r2SCAN+rVV10 gives C₂₂H₁₂MnO₈ in P1̄ an occupation n_3d per Mn atom of 5.2, an occupied Mn 3d band centre relative to the VBM of -1.57 eV, an occupation n_1s per H atom of 0.6, an occupied H 1s band centre relative to the VBM of -6.70 eV, an occupation n_2p per C atom of 2.5 and an occupied C 2p band centre relative to the VBM of -5.58 eV.
r2SCAN+rVV10 predicts that PbN₂Cl₂ in C2/m has an occupation n_6s per Pb atom of 2.0, an occupied Pb 6s band centre relative to the VBM of -5.77 eV, an occupation n_6p per Pb atom of 1.0, an occupied Pb 6p band centre relative to the VBM of -2.48 eV, an occupation n_2p per N atom of 3.0 and an occupied N 2p band centre relative to the VBM of -4.65 eV.